Computed values

harmonic transition-state theory on rev-vdW-DF2 run on N2H4(ads) → 2 NH2(ads) on Ru(0001) with 5.9 preadsorbed O atoms per nm², surface cell area 1.02 nm² (remark: this method missed its lab check on clean surfaces' barriers; any barrier to entering the layer is left out) finished: log10 γ (reaction probability per gas-phase collision with the surface, no blocking by the layer, 300 °C) = 0.0